Calculated properties

Task: estimate the DFT-r2SCAN result for a C dangling bond (backed by three Si, a C adatom over a second-layer C) with added H near the interface of nitrided SiO2 on the polar faces of 4H-SiC (0.4 Å into the amorphous SiO2 from interface 1, the Si face, (0001), of 4H-SiC against nitrided SiO2) (remark: one site in one model; one charge is only metastable; a lower structure may be missing; the defect moves or rebonds away from this site; a nearby site is lower; a lower state of another sort isn't counted; the same calculation in HSE06 missed its lab check).
Answer: +2/+1 trap level above the valence band edge of 4H-SiC -0.23 eV